A Ga atom (with a share of the trapped electrons; neighbours O at 1.89, 1.90 and 2.03 Å; nearest metal In at 2.62 Å; 2.48 Å from the defect) at interstitial H (charge -1; as a hydroxyl; nearest metals Ga at 2.5 Å, Ga at 2.5 Å, Ga at 2.6 Å, Ga at 2.6 Å and Ga at 3.0 Å) in amorphous In-Ga-O with In:Ga = 1:5 was studied in HSE06 ΔSCF on r²SCAN geometries (remark: not checked against measurements; a learned potential made the glass; metals trap two of the electrons, and in HSE06 such forms are almost never as stable as charge +1; without the cell's charged background, about 0.2 eV higher per unit of positive charge), where its Ga 2p chemical shift in binding energy, referenced to the average of all Ga sites in the defect-free film equals -0.62 eV. Within HSE06 on r²SCAN geometries, an O atom (bonded to 1 In and 3 Zn; 2.94 Å from the defect) at two interstitial H from a split H2 (charge 0; as one H on metal and a hydroxyl; the metals nearest to either H are Zn at 1.7 Å, Zn at 1.8 Å, Zn at 2.2 Å, In at 2.6 Å and In at 2.8 Å) in amorphous 2:1:3 indium-gallium-zinc oxide (remark: such values missed their lab check; a learned potential made the glass) is found to have a ¹⁷O QCC (C_Q) of -1.42 MHz.